Simulation summary

Q: What does r2SCAN+rVV10 give for perovskite BaZrO3:Zn,Ta (1 Zn_Zr + 2 Ta_Zr per 8 f.u.) (lowest arrangement found, stress-free, space group P4/mmm, pseudocubic axes a ≤ b ≤ c) (remark: not checked against measurements; its symmetry isn't settled)?
A: The a-axis lattice constant is 4.136 Å, the unit cell parameter b is 4.167 Å, the unit-cell dimension c is 4.167 Å, the volume per f.u. is 71.81 Å3 and the mean bridging-anion bond angle between neighbouring octahedra is 180.0 degrees.

Task: estimate the r²SCAN result for polar orthorhombic (Pca21) HfO2 with La on 6.25% of the cation sites and compensating vacancies on 1.56% of the O sites, with the dopants filling adjacent cation planes in turn, normal to the polar phase's b axis (stress-free, Hf30La2O63 cell) (remark: not checked against measurements).
Answer: a-axis lattice constant 5.282 Å, b-axis lattice parameter 5.060 Å and cell length c 5.102 Å

Q: What does r2SCAN+rVV10 give for layered hexagonal (held flat) AlN with Ca on 8.33% of the cation sites and Hf on 8.33% of the cation sites (clamped to the wurtzite phase's (0001) plane at +2% biaxial strain, one quasi-random Al40Ca4Hf4N48 cell) (remark: not checked against measurements)?
A: The a-axis lattice constant is 3.267 Å and the cell length c is 4.437 Å.

Task: estimate the r2SCAN+rVV10 result for AlN in the flat-layer P6_3/mmc-type hexagonal structure (planarity imposed), with Li on 2.08% and Ti on 4.17% of cation sites (stress-free, one quasi-random Al45Ti2LiN48 cell) (remark: not checked against measurements).
Answer: a-axis lattice constant 3.299 Å and cell length c 4.144 Å

Task: estimate the r²SCAN result for zinc-blende-phase AlN alloyed with P on 8.33% of the anion sublattice (stress-free, Al48P4N44 cell) (remark: not checked against measurements).
Answer: a-axis lattice constant 4.456 Å

Task: estimate the LDA result for zinc blende Al0.75Sc0.25N with Mg on 4.17% of the cation sites and Hf on 4.17% of the cation sites (stress-free, one quasi-random Al32Sc12Hf2Mg2N48 cell) (remark: not checked against measurements).
Answer: a-axis lattice constant 4.493 Å

Q: What does LDA give for Zn/Si co-doped zinc-blende Al0.75Sc0.25N (4.17% Zn and 4.17% Si, as fractions of cation sites) (stress-free, one quasi-random Al32Sc12Si2Zn2N48 cell) (remark: not checked against measurements)?
A: The a-axis lattice constant is 4.455 Å.

Task: estimate the RPBE result for Ge2Pt3 (space group Cmcm, No. 63) (remark: the lattice has imaginary phonons at 295 K in one or more functionals).
Answer: cell parameter a 3.5626 Å, unit-cell parameter b 12.3889 Å and cell length c 7.6925 Å